DFT results

Within PBEsol ΔSCF on r²SCAN+rVV10 geometries, a surface Zr atom (bonded to 6 O, and to Cl of the adsorbate; 1.4 Å below the adsorbate-free surface's top heavy atom) beside intact adsorbed SiMe3Cl on bare monoclinic-phase ZrO<sub>2</sub> (-111) substrate (adsorbed at a surface density of 0.75 × 10¹⁴ per cm²) (remark: its lab check passed, but had no case like this; at best metastable, as a reacted form is lower; less sure for a transition metal in a compound) is found to have a ΔE<sub>B</sub>(Zr 3d5/2) relative to the substrate line of 0.09 eV.

Within PBEsol ΔSCF on r²SCAN+rVV10 geometries, a Zr atom (in Cl3Zr; bonded to 3 Cl, and to 2 O of the surface) of the adsorbed product of the step O-SiMe3* + ZrCl4 → O-ZrCl3* + SiMe3Cl (earlier: SiMe3(NMe2) binds at O-H and loses NMe2 as HNMe2) on α-cristobalite SiO2(101) with 4.9 single silanols per nm² (coverage 0.61 per nm²) (remark: not checked against measurements; the product may have lower forms; less sure for a transition metal in a compound) is found to have a Zr 3d5/2 core-level shift with respect to Zr bound to 4 Cl atoms in gaseous ZrCl<sub>4</sub> of -0.92 eV.